Computed values

| crystal | case | functional | result |
|---|---|---|---|
| reaction intermediate for Si–O bond cleavage by F⁻ in Si(OH)3-OSi(OH)2F (SiO2 cluster model) in aqueous solution | 3 further explicit waters, etchant at 1 mol/L, associative path; at this point: adduct | B3LYP-D4/C-PCM | Si-O bond distance (bond to the leaving group) 1.721 Å; internuclear separation R(Si–F) of the new bond 1.760 Å; new bond–leaving group bond angle 179 ° |
| fourth transition state in the aqueous cleavage of the Si-O bond of SiF3-OAl(OH)3⁻ (a cluster model of a silicate of Al) by H3PO4 | 3 further explicit waters, etchant at 1 mol/L, associative path; at this point: H transfer | B3LYP-D4/C-PCM | Si-O bond distance (bond to the leaving group) 1.888 Å; magnitude of the unstable-mode frequency 512 1/cm |
| the first transition state in the aqueous cleavage of the Si-O bond of Si(OH)3-OSi(OH)2F (a cluster model of SiO2) by HF2⁻ | 3 further explicit waters, etchant at 1 mol/L, associative path; at this point: Si-F forms | B3LYP-D4/C-PCM | Si-O bond distance (bond to the leaving group) 1.636 Å; magnitude of the unstable-mode frequency 195 1/cm; Si···F distance for the bond being formed 2.268 Å; attack angle relative to the bond to the leaving group 84 ° |